Q: What does r2SCAN-D4//ωB97X-D3(BJ) give for the gas-phase proton-transfer ligand exchange between MoO<sub>2</sub>I<sub>2</sub> and (CH<sub>3</sub>)<sub>3</sub>CNH<sub>2</sub> forming MoO<sub>2</sub>((CH<sub>3</sub>)<sub>3</sub>CNH)I + HI (remark: the same calculation in ωB97M-V missed its lab check on activation energies)?
A: The ΔH‡(298 K) relative to separated reactants on the singlet surface is 22.9 kJ mol⁻¹.

Q: What does PBE0-D3(BJ)//ωB97X-D3(BJ) give for the bimolecular oxidative-addition reaction between RhH(CO)<sub>3</sub>(g) and PH<sub>3</sub>(g) producing RhH<sub>2</sub>(PH<sub>2</sub>)(CO)<sub>3</sub>(g) (remark: the same calculation in ωB97M-V missed its lab check on activation energies)?
A: The ΔH‡(298 K) relative to separated reactants on the singlet surface is -2.3 kJ mol⁻¹.

Task: estimate the ωB97M-V//ωB97X-D3(BJ) result for SiH(N(CH<sub>3</sub>)<sub>2</sub>)3(g) + GeH<sub>4</sub>(g) → SiH<sub>2</sub>(N(CH<sub>3</sub>)<sub>2</sub>)2(g) + GeH<sub>3</sub>N(CH<sub>3</sub>)<sub>2</sub>(g) (remark: not checked against measurements).
Answer: ΔH‡(298 K) relative to separated reactants on the singlet surface 136.1 kJ mol⁻¹

Q: What does ωB97M-V//ωB97X-D3(BJ) give for the gas-phase reaction VOCl<sub>3</sub> + HCOOH → VO(HCOO)Cl<sub>2</sub> + HCl (remark: this method missed its lab check on activation energies)?
A: The ΔH‡(298 K) relative to separated reactants on the singlet surface is 27.1 kJ mol⁻¹.